Calculated properties

Compound; Symmetry; System; Method; Remark; Result
Ni2Al3(0001) surface; P-3m1; outer planes as cut: Al/Al/Ni/Al at depths of 0.0/1.4/2.5/3.2 Å, axes: 4.0 × 4.0 × 4.9 Å; RPBE//rev-vdW-DF2; not checked against measurements; surface formation energy (at mid-range chemical potentials) 2.10 J m⁻²
TiN; Fm-3m; H interstitial migration, quantum tunnelling not included; r²SCAN + harmonic transition-state theory; not checked against measurements; "ratio of the diffusion coefficient of deuterium to that of hydrogen at 100 °C 0.65; ratio of the diffusion coefficient of deuterium to that of hydrogen at 400 °C 0.71; ratio of the diffusion coefficient of deuterium to that of hydrogen at 800 °C 0.70"
H/InN(0001); -; reaction GaCH3(g) + H* → GaH(CH3)* (insertion in a surface bond) at a surface In atom, 0.75 ML H coverage, 1.30 nm² surface cell; r²SCAN+rVV10; not checked against measurements; "transition-state energy relative to the adsorbed state 0.96 eV; ΔE‡ measured from the infinitely separated reactants -1.64 eV; reverse barrier 0.45 eV"
amorphous In-Zn mixed oxide with a molar In-to-Zn ratio of 1:5; -; "O atom (bonded to 1 In and 3 Zn; 3.35 Å from the defect) at an O vacancy (charge +2; the missing O was bonded to 4 Zn; nearest metals Zn at 1.9 Å, Zn at 2.3 Å, Zn at 2.3 Å, Zn at 2.6 Å and Zn at 3.1 Å)"; LAK on r²SCAN geometries; "such values missed their lab check; a learned potential made the glass"; ¹⁷O quadrupolar coupling constant C_Q 2.11 MHz
α-cristobalite SiO2(101) with 4.9 Q³ silanols/nm²; -; "N atom (in Cl2H2MoNO; bonded to 2 H and Mo; donating an H bond to O) of the adsorbed product of the step O-MoOCl3* + NH3 → O-MoOCl2(NH2)* + HCl (earlier: MoOCl4 binds at O-H and loses Cl as HCl), surface coverage 0.61 nm⁻²"; HSE06 ΔSCF on r²SCAN+rVV10 geometries; "not checked against measurements; the product may have lower forms; less sure, as electrons probably drifted into a level that the hole pulls down"; ΔBE(N 1s) vs. gas-phase NH3 (reference N bonded to 3 H) -1.07 eV
rutile TiO2 with 1 Y for Ti and 1 interstitial Li in 8 formula units; -; lowest arrangement found, stress-free, space group P1, the ideal rutile cell's axes a ≤ b, single domain at 0 K and fixed strain; DFT-PBEsol; "the same calculation in r2SCAN+rVV10 missed its lab check; the cell is polar, so this may be a frozen ferroelectric's response; undoped rutile TiO2 comes out much too soft"; "differential permittivity along c averaged over fields from −1 to +1 MV/cm 73.6; ΔPc at 1 MV/cm (E ∥ c, stiffer sense) 5.98 μC/cm²; dielectric energy density at 1 MV/cm along the stiffer of the ±c directions 2.90 J/cm³; induced polarization at 1 MV/cm in the softer direction along the c axis 6.87 μC/cm²; stored energy density W at E = 1 MV/cm (E ∥ c, softer sense) 3.51 J/cm³"
MgO; Fm-3m; Na on Mg's site next to a vacancy of Mg, in its lowest form at each charge; hybrid DFT (HSE06); "the supercell may bias an open shell's anisotropy; not checked against measurements"; "biaxial strain coefficient of the defect formation energy ((001) plane, tensile positive), lowest value over all orientations, charge state 0 -126 meV/%; largest (most positive or least negative) strain derivative of the formation energy among defect orientations, (001) biaxial tension, q = 0 -93 meV/%; rate of change of the formation energy with uniaxial-stress tensile strain along [110], q = 0, lowest value over orientations -60 meV/%; maximum ∂E_form/∂ε over orientations, uniaxial tension along [110] with lateral relaxation, charge state 0 -29 meV/%"
P–Cu pair (neutral atoms, isolated); -; head-on impact, CM-frame energies, lowest electronic state obtained; scalar-relativistic LDA; not checked against measurements; "r_min(E = 1 eV) 1.540 angstrom; r_min(E = 3 eV) 1.472 angstrom; r_min(E = 10 eV) 1.322 angstrom; r_min(E = 30 eV) 1.121 angstrom; r_min(E = 100 eV) 0.879 angstrom; r_min(E = 300 eV) 0.683 angstrom"
AlCl3 on GaN(0001) with 0.75 F per top Ga atom; -; 0.95 intact molecules per nm²; rev-vdW-DF2//r²SCAN+rVV10; "not checked against measurements; partly dissociated, with a bond stretched by over 18%; the slab has an unscreened polarization field; counts from the monomer, though the vapour can be largely dimers; at best metastable, as a reacted form is lower in r2SCAN+rVV10; a bond of the surface opens"; ΔE_ads (negative means binding) -3.12 eV
gaseous HfF3(NH3)⁻; -; singlet, anion of: amminetrifluorohafnium; ωB97X-D3(BJ); -; "center-to-ligand d_min(Hf–F) 1.956 angstrom; longest centre–ligand distance r_max(Hf–F) 1.988 angstrom; distance between the hafnium and nitrogen atoms 2.387 angstrom; θ_min(F–Hf–F) 103 deg; largest F–Hf–F bond angle 154 deg; smallest F–Hf–N bond angle 77 deg"
hexafluorobutadiene adsorbed on bare Rh(111); -; 1.01 intact molecules per nm²; r²SCAN+rVV10; -; "shortest interfacial C-Rh bond, adsorbate C to substrate Rh 2.02 angstrom; largest-magnitude change in C-C bond length on adsorption (signed) 0.179 angstrom; largest adsorption-induced change in C-F bond length 0.100 angstrom"
H2O2/monoclinic ZrO2(-111) adsorption system, bare surface; -; 0.75 intact molecules per nm²; r²SCAN+rVV10; at best metastable, as a reacted form is lower in r2SCAN+rVV10; "surface distortion energy 0.29 eV; energy cost of distorting the adsorbate from its free geometry to its adsorbed geometry 0.19 eV; adsorbate-surface interaction energy relative to the deformed fragments -1.98 eV; nonlocal vdW term of the adsorption energy -0.20 eV; zero-point vibrational energy difference upon adsorption 0.05 eV; highest-frequency harmonic mode of the adsorbate 3275 cm^-1"
monoclinic HfO2; P21/c; interstitial B, net spin 1 μB at charge 0 and 0 μB at charge -1; DFT (r2SCAN); "one charge is never the lowest (negative U); one vibration describes it poorly; the host also self-traps holes; such barriers missed their lab check, and real ones can be far lower"; Marcus barrier for hole capture in charge state -1 1.46 eV
YCuSi; P6_3/mmc; r2SCAN-relaxed structure; LAK; -; "areal ballistic conductance for transport normal to the (0001) plane 0.196 ×10¹⁵ S/m²; areal ballistic conductance for transport normal to the (10-10) plane 0.288 ×10¹⁵ S/m²; areal ballistic conductance for transport normal to the (11-20) plane 0.292 ×10¹⁵ S/m²; areal ballistic conductance for transport normal to the (10-11) plane 0.275 ×10¹⁵ S/m²"
the gas-phase dissociative electron attachment e⁻ + SiHMe2 → SiHMe + CH3⁻; -; -; CCSD(T)//ωB97X-D3(BJ); not checked against measurements; minimum energy thermochemically required for the reaction at 0 K 2.64 eV
gas-phase reaction MoEt6 → MoHEt5 + C2H4; -; -; PBE0-D3(BJ); not checked against measurements; "one-step activation enthalpy at 298 K 91.8 kJ/mol; one-step activation entropy at 298 K and 1 bar 3 J/(mol K)"